Task: estimate the r²SCAN+rVV10 result for Fm-3m Pd(111) on P312 SrGeTeO6(0001) (remark: this method failed a lab check: work of separation).
Answer: work of separation 0.50 J/m2